r2SCAN predicts that Ge substituting for Sb (next to 4 Ga) in In2Ga3Sb5 in Imm2 (10% Ge) has a cell parameter a of 4.400 Å, a lattice constant b of 22.18 Å, a c lattice constant of 6.255 Å, an average nearest-neighbor distance at the 4-coordinate dopant site of 2.483 Å and a relative change in mean atomic volume of -2.509 %.
PBEsol predicts that ZnSnO3 in C2/m has a cell parameter a of 12.87 Å, a lattice constant b of 3.240 Å, a c lattice constant of 6.065 Å, a theoretical density of 6.284 g/cc, a mean NN distance of 1.961 Å and a conventional unit cell angle β of 104.0 deg.
PBE gives Cd incorporated on the Ga sublattice (site 2 of 3) in trigonal Al3Ga3N5P in P3m1, no. 156 (1 in 9) a cell parameter a of 3.278 Å, a c lattice constant of 16.24 Å, an average nearest-neighbor distance at the 4-coordinate dopant site of 2.238 Å and a relative change in mean atomic volume of 1.008 %.
PBE predicts that hexagonal silica in P6_322, no. 182 has a cell parameter a of 5.099 Å, a c lattice constant of 8.680 Å, a theoretical density of 2.042 g/cc, a mean NN distance of 1.630 Å and an avg. distance from Si to its 4 NNs of 1.632 Å. Measurements on SiO2 (P6322) find a = 5.01 Å (β-tridymite (intermediate)). Measurements on SiO2 (hexagonal quartz-like) find a density of 2.65 g/cm³.
r2SCAN+D3(BJ) predicts that monoclinic ordered MoSe1.25S0.75 in Cm, no. 8 has a cell parameter a of 11.26 Å, a lattice constant b of 6.505 Å, a c lattice constant of 7.454 Å, a theoretical density of 6.190 g/cc, a mean NN distance of 2.452 Å and a conventional unit cell angle β of 120.7 deg.
r2SCAN predicts that Sb substituting for Mg (site 2 of 2) in MgZnO2 in C2/m (1 in 6) has a cell parameter a of 16.07 Å, a lattice constant b of 3.077 Å, a c lattice constant of 5.290 Å, an average nearest-neighbor distance at the 6-coordinate dopant site of 2.309 Å and a relative change in mean atomic volume of 7.969 %.
PBEsol gives Sb substituting for Se (next to 2 Ti and 1 Zr) in a sheet of ZrTiSe4 (1 in 24) a cell parameter a of 3.604 Å, a lattice constant b of 6.230 Å, a geometric thickness (center to center of the outermost atoms) of 3.485 Å, an average nearest-neighbor distance at the 3-coordinate dopant site of 2.902 Å and an areal strain based on area per atom of -0.444 %.
PBE+D3(BJ) predicts that P incorporated on the Se sublattice in hexagonal WNbSe2Te2 in P-6m2, no. 187 (1 in 8) has a cell parameter a of 3.400 Å, a c lattice constant of 13.30 Å, an average nearest-neighbor distance at the 3-coordinate dopant site of 2.443 Å and a relative change in mean atomic volume of -1.525 %.